When the band of the antisymmetric N-H stretch of NH2 bonded to Si (2 modes per cell) at the reacting site after the step N-H* + HfCl4 → N-HfCl3* + HCl on NH2-terminated α-cristobalite SiO2(101) (4.9 NH2/nm²) (cell covering 1.6 square nanometres) is calculated with HSE06-D3(BJ) (remark: one of several forms of this termination; the product may have lower forms), the ⟨d⟩ of the stretching bonds is 1.012 Å.